Q: What does HSEsol give for KLiGeF6 (P-31c)?
A: The calculated bandgap is 9.00 eV.

Task: estimate the HSE06 result for Rb2K4Kr3Te3 (I4/mmm).
Answer: calculated bandgap 3.10 eV

Task: estimate the evGW0 result for ordered KSn0.5Ge0.5F3 (Pm).
Answer: calculated bandgap 6.87 eV

Q: What does HSE06 give for CaSm2BeO5 (P212121) (remark: 4f levels left out)?
A: The calculated bandgap is 5.67 eV.